Simulation summary

| Crystal | Space group | Functional | Result |
|---|---|---|---|
| Cs₃La₂US₆ | C2/m | r²SCAN+rVV10 | E_above_hull 4 meV atom⁻¹; atomisation energy per atom 4.98 eV per atom; volumetric mass density 4.83 g/cm³; formation energy per atom including spin-orbit coupling -2.037 eV per atom |
| Mo₅MnRh₆ | Cmmm | DFT (r2SCAN) | (ρλ)_max (worst transport axis) 15.1 ×10⁻¹⁶ Ω m² |